Simulation summary

compound  symmetry  system  theory  remark  result
cubic diamond (carbon)  -  zirconium at a substitutional site, charge -1, spin 1/2, about D2d symmetry, nucleus: C with 3 C at 1.48 to 1.49 Å and 1 Zr at 1.93 Å, 1.93 Å from the atom with the most spin, mean of 4 alike  HSE06  -  ¹³C isotropic hyperfine parameter a_iso -9.41 MHz; dipolar ¹³C hyperfine coupling constant T (A∥ = a_iso + 2T) -0.55 MHz; spin density integrated over the atom's Voronoi cell 0.026 electrons; s-orbital spin population in the atom's PAW sphere -0.001 electrons; p contribution to the site's PAW-sphere spin magnetisation -0.009 electrons
3C-SiC  F-43m  interstitial Si, 3C polytype, charge +2, spin 1, about C3v symmetry, nucleus: C with 5 Si at 1.83 to 2.01 Å, 1.83 Å from the atom with the most spin, mean of 3 alike  DD-PBE0 on HSE06 geometries  the ground state is unsure; the cell is far too small for this state  ¹³C isotropic hyperfine parameter a_iso 26.3 MHz; dipolar ¹³C hyperfine coupling constant T (A∥ = a_iso + 2T) 0.10 MHz; spin density integrated over the atom's Voronoi cell 0.017 electrons